First-principles data

[PBEsol] Ti2CO, (110) film, about 8 Å thick, with Ni for the outermost Ti: electronic DOS in a window of about ±0.2 eV centered on the Fermi energy = 0.582 states/eV per atom
[LDA] Br₂Cl₄Cs₂Te(100) slab [I4/mmm], 11.3 Å thin film: electron affinity (EA) = 4.05 eV